Computed values

When Ac3NS3 (Pmmn, orthorhombic) is calculated with HSE06, the calculated E_gap is 2.33 eV.

We ran HSE06 on BiIO4 (C2/m, monoclinic) and found that its calculated E_gap is 3.57 eV. As measured, BiIO4 (Pca21) has an optical gap of 3.27 eV (indirect, hydrothermal photocatalyst powder, UV-vis diffuse reflectance Tauc).

We ran an optimally tuned hybrid with spin-orbit coupling on BaHgO2 (P63/mmc, hexagonal) and found that its calculated E_gap is 4.69 eV.

We ran HSE06 on Na3O(NO2) (Amm2, orthorhombic) and found that its calculated E_gap is 2.44 eV.

We ran HSE06 on LiDyS2 (R-3m, rhombohedral) (remark: 4f levels left out) and found that its calculated E_gap is 2.70 eV.

We ran HSE06 on Li9SbAs2 (I4/mmm, tetragonal) and found that its calculated E_gap is 1.53 eV.

We ran HSE06 on KSr2SbI2 (P-3m1) and found that its calculated E_gap is 1.95 eV.

When LiLaZnAs2 (P3m1, trigonal) is calculated with HSE06, the calculated E_gap is 1.02 eV.